Simulation summary

Ni2CuSn (space group Fm-3m) by PBE -> formation energy -0.12 eV per atom
GST124 (space group R3m, No. 160), +3% biaxial strain in the (0001) plane by rev-vdW-DF2 -> average volume per atom 32.0 Å3/atom
SnGe (space group R-3m), +3% biaxial strain in the (0001) plane, other dimensions held by LDA (remark: doubtful: the k-mesh, or the interpolation on it, may be too coarse) -> density of electronic states g(E) within roughly 0.2 eV on either side of the Fermi level 0.070 states/eV per atom
LaPb2TaO6 (space group C2/m) by HSE06@PBE -> theoretical Eg (direct) 3.095 eV